DFT results

Calculations on HF₂⁻-mediated Ge–O bond cleavage in Ge(GeH₃)₃–OGeH₃ in water, a cluster model of germanium's native oxide (3 additional explicit H₂O, etchant at 1 mol L⁻¹, associative reaction path) with ωB97M-V/SMD//B3LYP-D4 (remark: this method missed its lab check; no saddle was found, so a constrained structure stands in for it) yield an electronic energy of the first transition state relative to the separated reactants (Ge-F forms) of -5.5 kJ/mol. Calculations on HF₂⁻ attack on a Si(OH)F₂-GeH₃ cluster representing SiGe with Si–Ge bond rupture in aqueous medium (3 additional explicit H₂O, etchant at 1 mol L⁻¹, associative reaction path) with ωB97M-V/SMD//B3LYP-D4 (remark: this method missed its lab check) yield an electronic energy of the first transition state relative to the separated reactants (Si-F forms) of -47.4 kJ/mol, an electronic energy of the first intermediate relative to the separated reactants (adduct) of -73.0 kJ/mol, an electronic energy of the second transition state relative to the separated reactants (Si-F forms and 4 H transfers) of -31.2 kJ/mol, an electronic energy of the second intermediate relative to the separated reactants (adduct) of -89.4 kJ/mol, an electronic energy of the third transition state relative to the separated reactants (Si-Ge breaks) of -44.6 kJ/mol and an electronic energy of the third intermediate relative to the separated reactants (with the bond broken and a new group on the center) of -50.7 kJ/mol.